a substrate-free HfO$_{2}$ film with a thickness of 5 cation layers, cut parallel to the (111) plane of the polar Pca21 crystal ([001] polar axis, 1×2 in-plane cell, 3 F⁻ per 90 Å² cell added to the positive side, each paired with one F replacing O on the negative side) was studied in r2SCAN+rVV10 (remark: not checked against measurements), where its relative change in interlayer spacing from the bulk value for cation layers 1 and 2 (layer 1 at the positive face of the polarisation) equals -1.1 %, its relative change in interlayer spacing from the bulk value for cation layers 2 and 3 (layer 1 at the positive face of the polarisation) equals -1.1 %, its relative change in interlayer spacing from the bulk value for cation layers 3 and 4 (layer 1 at the positive face of the polarisation) equals -0.3 % and its relative change in interlayer spacing from the bulk value for cation layers 4 and 5 (layer 1 at the positive face of the polarisation) equals -0.3 %.
Within r2SCAN+rVV10, a substrate-free Hf$_{0.5}$Zr$_{0.5}$O$_{2}$ film with a thickness of 4 cation layers, cut parallel to the (011) plane of the polar Pca21 crystal (polar axis along c, alternating Hf and Zr planes, clean surfaces) (remark: this method missed its lab check; it may have no barrier to the lower form; only metastable) is found to have a relative change in interlayer spacing from the bulk value for cation layers 1 and 2 (layer 1 at the positive face of the polarisation) of -9.5 %, a relative change in interlayer spacing from the bulk value for cation layers 2 and 3 (layer 1 at the positive face of the polarisation) of 12.4 % and a relative change in interlayer spacing from the bulk value for cation layers 3 and 4 (layer 1 at the positive face of the polarisation) of -17.4 %.